First-principles data

SrLaAgS2Te (space group Cmcm), neutral Te interstitial, 36-atom cell, from the pure elements by r2SCAN+rVV10 → formation energy 1.09 eV
tetragonal EuGa4 (space group I4/mmm, No. 139), neutral Ga on the Eu site, Ga-rich limit, 25-atom supercell by MACE-MPA-0 (machine-learned potential) → formation energy 0.30 eV